Simulation summary

HSE06 on r2SCAN geometries gives an O atom (bonded to 3 In and 1 Ga; 2.99 Å from the defect) at interstitial H (charge +1; as a hydroxyl; nearest metals Zn at 2.5 Å, In at 2.6 Å, Zn at 2.6 Å, In at 2.8 Å and In at 3.0 Å) in low-density amorphous InGaZnO4 (4.75 g/cm³) (remark: such values missed their lab check; a learned potential made the glass) a ¹⁷O quadrupole coupling constant (C_Q) of -4.29 MHz.
HSE06 on r2SCAN geometries predicts that an O atom (neighbours In at 2.17 Å (which has 6 O), In at 2.20 Å (6 O), In at 2.35 Å (6 O), In at 2.36 Å (5 O); 3.47 Å from the defect) at an O vacancy holding one H (charge -1; as H on metal; the missing O was bonded to 4 In; nearest metals In at 1.8 Å, In at 2.0 Å, In at 2.6 Å, In at 2.8 Å and In at 3.4 Å) in amorphous In-Ga-Zn oxide (In:Ga:Zn = 4:1:1) (remark: such values missed their lab check; a learned potential made the glass; it may ionize in a larger cell; metals trap two of the electrons, and in HSE06 such forms are almost never as stable as charge +1) has a ¹⁷O quadrupole coupling constant (C_Q) of 2.31 MHz and an asymmetry parameter η of the electric field gradient tensor of 0.78.
LAK on r2SCAN geometries predicts that an O atom (bonded to 3 In and 1 Ga; 2.59 Å from the defect) at an O vacancy holding one H (charge -1; as H on metal; the missing O was bonded to 1 In, 2 Ga and 1 Zn; nearest metals Ga at 1.8 Å, In at 2.0 Å, In at 2.2 Å, Zn at 2.5 Å and In at 3.2 Å) in amorphous In-Ga-Zn-O (In:Ga:Zn = 1:2:1) (remark: such values missed their lab check; a learned potential made the glass; the structure isn't a minimum in HSE06; metals trap two of the electrons, and in HSE06 such forms are almost never as stable as charge +1) has a ¹⁷O quadrupole coupling constant (C_Q) of 1.64 MHz.
DFT (r2SCAN) predicts that an O atom (bonded to 1 In and 2 Ga; 2.72 Å from the defect) at an O vacancy holding one H (charge +1; as H on metal; the missing O was bonded to 1 In and 2 Ga; nearest metals Ga at 1.8 Å, Ga at 2.2 Å, In at 2.5 Å, Ga at 2.8 Å and In at 3.6 Å) in In-Ga-O in the amorphous phase (In:Ga at. ratio 1:1) (remark: such values missed their lab check; a learned potential made the glass) has a ¹⁷O quadrupole coupling constant (C_Q) of 4.88 MHz and an asymmetry parameter η of the electric field gradient tensor of 0.71.
HSE06 on r2SCAN geometries predicts that an O atom (bonded to 4 In; 3.39 Å from the defect) (the lower in coupling of 2 such) at an O vacancy (charge 0; the missing O was bonded to 3 In; nearest metals In at 1.7 Å, In at 2.1 Å, In at 2.1 Å, In at 3.1 Å and In at 3.6 Å) in amorphous In-Ga-Zn oxide (In:Ga:Zn = 10:1:1) (remark: such values missed their lab check; a learned potential made the glass) has a ¹⁷O quadrupole coupling constant (C_Q) of -2.82 MHz.
HSE06 on r2SCAN geometries predicts that an O atom (bonded to 2 In and 2 Zn; 3.33 Å from the defect) at interstitial H (charge -1; as a hydroxyl; nearest metals In at 2.7 Å, In at 2.8 Å, In at 2.9 Å, In at 3.0 Å and Zn at 3.1 Å) in amorphous In-Ga-Zn-O (In:Ga:Zn = 3:1:1) (remark: such values missed their lab check; a learned potential made the glass; metals trap two of the electrons, and in HSE06 such forms are almost never as stable as charge +1; includes a lasting rearrangement of the glass) has a ¹⁷O quadrupole coupling constant (C_Q) of 2.37 MHz.
LAK on r2SCAN geometries predicts that an O atom (bonded to 2 Ga and 1 Zn at 1.84 to 1.96 Å) in amorphous In-Ga-Zn-O (In:Ga:Zn = 1:3:2) (quenched sample no. 2, free of defects) (remark: such values missed their lab check; a learned potential made the glass) has a ¹⁷O quadrupole coupling constant (C_Q) of 5.30 MHz.
DFT (r2SCAN) gives an O atom (bonded to 3 In at 2.06 to 2.11 Å) (the higher in coupling of 2 such) in In-Ga-O in the amorphous phase (In:Ga at. ratio 3:1) (quenched sample no. 2, free of defects) (remark: such values missed their lab check; a learned potential made the glass) a ¹⁷O quadrupole coupling constant (C_Q) of 5.56 MHz and an asymmetry parameter η of the electric field gradient tensor of 0.44.
LAK on r2SCAN geometries predicts that an O atom (bonded to 2 In and 2 Zn; 2.90 Å from the defect) at an O vacancy (charge 0; the missing O was bonded to 1 In, 1 Ga and 2 Zn; nearest metals Zn at 1.6 Å, Zn at 1.7 Å, In at 2.1 Å, Ga at 2.9 Å and Ga at 3.7 Å) in amorphous In-Ga-Zn-O (In:Ga:Zn = 1:1:2) (remark: such values missed their lab check; a learned potential made the glass; includes a lasting rearrangement of the glass) has a ¹⁷O quadrupole coupling constant (C_Q) of 2.39 MHz.
r2SCAN with semicore states gives an O atom (bonded to 3 Ga at 1.90 to 2.09 Å) in a-Ga2O3 (quenched sample no. 4, free of defects) (remark: such values missed their lab check; a learned potential made the glass) a ¹⁷O quadrupole coupling constant (C_Q) of 4.84 MHz.
DFT (r2SCAN) gives an O atom (bonded to 2 In and 1 Ga; 3.31 Å from the defect) at interstitial H (charge -1; as a hydroxyl; nearest metals Zn at 2.4 Å, Zn at 2.5 Å, In at 2.6 Å, In at 2.6 Å and In at 2.7 Å) in amorphous In-Ga-Zn oxide (In:Ga:Zn = 2:1:3) (remark: such values missed their lab check; a learned potential made the glass; metals trap two of the electrons, and in HSE06 such forms are almost never as stable as charge +1; includes a lasting rearrangement of the glass) a ¹⁷O quadrupole coupling constant (C_Q) of 4.72 MHz and an asymmetry parameter η of the electric field gradient tensor of 0.36.
r2SCAN with semicore states gives an O atom (bonded to 1 In and 3 Zn at 1.95 to 2.22 Å) in In-Zn-O in the amorphous phase (In:Zn at. ratio 1:2) (quenched sample no. 1, free of defects) (remark: such values missed their lab check; a learned potential made the glass) a ¹⁷O quadrupole coupling constant (C_Q) of 2.09 MHz.